Calculated properties

| Formula | Space group | Case | Functional | Result |
|---|---|---|---|---|
| CdMg2O4Zn | P4/mmm | +1% [110] uniaxial strain | DFT (PBE) | a-axis length 4.475 Å; c 4.437 Å; volumetric mass density 5.428 g cm⁻³; average nearest-neighbour interatomic distance 2.219 Å; shortest Zn nearest-neighbour distance 2.219 Å; distance from zinc to the furthest atom in its first coordination sphere 2.237 Å |
| GeNi4Si | P-6m2 | - | DFT (PBE) | a-axis length 3.970 Å; c 5.049 Å; volumetric mass density 8.084 g cm⁻³; average nearest-neighbour interatomic distance 2.354 Å; shortest Ge nearest-neighbour distance 2.292 Å; distance from germanium to the furthest atom in its first coordination sphere 2.628 Å |
| CdO6Y2Zr | P21/c | -1.5% [100] uniaxial strain | DFT (PBE) | a-axis length 8.998 Å; b lattice parameter 5.404 Å; c 5.771 Å; volumetric mass density 5.652 g cm⁻³; average nearest-neighbour interatomic distance 2.154 Å; shortest Cd nearest-neighbour distance 2.203 Å |
| Cr6Mn16Ge6Si | Fm-3m | - | DFT (PBE) | a-axis length 11.59 Å |